Simulation summary

formula	space group	functional	formation energy [eV atom⁻¹]	experiment
trigonal magnesium aluminum carbide (MgAl<sub>2</sub>C<sub>2</sub>)	#156	r²SCAN	0.05	-
orthorhombic cadmium germanium arsenide (CdGeAs<sub>2</sub>)	#26	r²SCAN	-0.11	CdGeAs2 (I-42d): formation enthalpy -64.8 kJ/mol
rhombohedral Zr<sub>4</sub>C<sub>3</sub>O<sub>2</sub>	#166	r²SCAN	-1.82	-
trigonal BaZr<sub>6</sub>Nb<sub>2</sub>Sb<sub>4</sub>S<sub>24</sub>	#162	r²SCAN	-1.26	-
hexagonal lanthanum aluminum nitride (La<sub>4</sub>AlN<sub>3</sub>)	#194	r²SCAN	-1.16	-
tetragonal Ti-Pd-In compound Ti<sub>7</sub>Pd<sub>11</sub>In<sub>2</sub>	#123	r²SCAN	-0.58	-
cubic barium bismuth gallium oxide (Ba<sub>2</sub>BiGaO<sub>6</sub>)	#225	r²SCAN	-2.16	-
trigonal Ti<sub>20</sub>SnGeS<sub>36</sub>	#156	r²SCAN	-1.48	-
tetragonal Mg-Rh-Al compound Mg<sub>2</sub>Rh<sub>2</sub>Al	#139	r²SCAN	-0.75	-
BiZn7O3F13	P21/m	r²SCAN+rVV10	-2.32	-
Hf2SbSe6	P-31m	r²SCAN+rVV10	-1.06	-
Hg3Bi	P4/mmm	r²SCAN	0.03	-
trigonal hafnium mercury carbide (Hf<sub>6</sub>Hg<sub>5</sub>C<sub>5</sub>)	#164	r²SCAN	-0.72	-
orthorhombic lanthanum copper telluride (LaCuTe<sub>2</sub>)	#62	r²SCAN+rVV10	-1.11	-
hexagonal zirconium rhodium germanide (ZrRh<sub>3</sub>Ge<sub>2</sub>)	#194	r²SCAN	-0.81	-
tetragonal Ta<sub>55</sub>Sb<sub>8</sub>Se<sub>10</sub>	#139	r²SCAN	-0.26	-
Ni2AlSi	Fm-3m	r²SCAN	-0.54	-
rhombohedral Li-Pt-Al compound Li<sub>2</sub>PtAl<sub>2</sub>	#166	GGA-PBEsol	-0.69	-
monoclinic Ca<sub>9</sub>(O<sub>2</sub>)(OH)<sub>16</sub>	#12	r²SCAN	-2.00	-
trigonal zinc indium tin nitride (Zn<sub>2</sub>In<sub>3</sub>Sn<sub>2</sub>N<sub>7</sub>)	#143	r²SCAN+rVV10	-0.09	-
monoclinic CsCuHgSnS<sub>4</sub>	#5	r²SCAN+rVV10	-0.63	-
monoclinic holmium gallium antimonide (Ho<sub>16</sub>Ga<sub>31</sub>Sb)	#8	HSE	-0.71	-
NaZr₆AlBi	P4/nmm, #129	r²SCAN	-0.24	-
DyTiO3Cl	C2/m	r²SCAN+rVV10	-3.48	-